Calculated properties

TM gives AlSbSe [Cm] (remark: doubtful: it includes the strain energy of another functional's geometry) an enthalpy of formation of -0.4 eV atom⁻¹. r2SCAN predicts that Ag2CuSiSTe3 [Cm] has an enthalpy of formation of -0.2 eV atom⁻¹.